First-principles data

formula & case & method & remark & isotropic part of the ⁷⁵As hyperfine interaction [MHz] & ⁷⁵As anisotropic HFCC (A∥ − A$_{iso}$)/2 [MHz] \\
\hline
gallium monoarsenide & hydrogen-boron pair ($\mathrm{H_{i}}$–$\mathrm{B_{Ga}}$), charge 0, spin 1/2, about C3v symmetry, nucleus: As with 1 H at 2.02 Å and 3 Ga at 2.42 to 2.43 Å, with the most spin & r²SCAN on HSE06 geometries & the isotropic part lacks core polarization; in a test radical the isotropic part was over 25% off the all-electron value & 239 & 202 \\